Calculated properties

DFT-r2SCAN gives TiMoN2 (titanium molybdenum nitride) (space group Pmm2) a density of states within about 0.2 eV of the Fermi level of 0.058 states/eV per atom.
MS-PBEl gives Ti5Hf intermetallic (space group Amm2) (lattice parameters set to Ti5Ta values) a density of states within about 0.2 eV of the Fermi level of 1.024 states/eV per atom.
TPSS gives hexagonal hafnium diboride (uniaxially strained by +3% along [0001]) a density of states within about 0.2 eV of the Fermi level of 0.100 states/eV per atom, an energy relative to the unstrained cell of 11.13 meV/atom and a uniaxial stress, positive in tension of 11.96 GPa.
DFT-r2SCAN gives NbMoPt6 intermetallic (space group P4/mmm) ((001) plane strained biaxially by -1.5%, remaining dimensions unchanged) a density of states within about 0.2 eV of the Fermi level of 0.684 states/eV per atom, a spin polarisation near the Fermi level of 68.93 % and a largest spin moment on one atom of 1.829 μB.
HSEsol gives Pt4Se (platinum selenide) (space group P-42_1c) (remark: doubtful: the average over energy may be far from the value at the Fermi level itself, and can even change the other way) a density of states within about 0.2 eV of the Fermi level of 0.333 states/eV per atom.
DFT-r2SCAN gives PdAu3Ga6 (space group P3m1) (at 8 GPa) a density of states within about 0.2 eV of the Fermi level of 0.273 states/eV per atom.
DFT-r2SCAN gives body-centered cubic lead a density of states within about 0.2 eV of the Fermi level of 0.564 states/eV per atom and a mean Fermi velocity of 13.66 10⁵ m/s.
OFR2 predicts that Hg2PbBi5 intermetallic (space group Cm) has a density of states within about 0.2 eV of the Fermi level of 0.490 states/eV per atom.
DFT (LDA) gives ZrVCu2Ga4 intermetallic (space group P4mm) (uniaxially strained by +3% along [100]) a density of states within about 0.2 eV of the Fermi level of 0.561 states/eV per atom.
DFT (LDA) gives Cu3SbTe4 (space group P-43m) a density of states within about 0.2 eV of the Fermi level of 0.407 states/eV per atom.
vdW-DF-C09 predicts that MoCr3Al2C2 (molybdenum chromium aluminum carbide) (space group P3m1) (-0.5% biaxial strain parallel to (10-10)) has a density of states within about 0.2 eV of the Fermi level of 0.738 states/eV per atom.
DFT (LDA) gives MoCo2Al intermetallic (space group Fm-3m) a density of states within about 0.2 eV of the Fermi level of 1.221 states/eV per atom, a mean Fermi velocity of 2.035 10⁵ m/s, a spin polarisation near the Fermi level of -34.87 % and a largest spin moment on one atom of 0.794 μB.